Computed values

Q: What does RPBE give for Al diffusion along the Σ9 (114)[1-10] symmetric tilt grain boundary in fcc Cu (remark: the same calculation in r2SCAN missed its lab check)?
A: The Al_Cu–V_Cu pair migration barrier along [1-10] is 0.53 eV, the Al_Cu–V_Cu pair migration barrier along [22-1] is 0.61 eV and the Al interstitial/interstitialcy migration energy, [1-10] direction is 0.42 eV.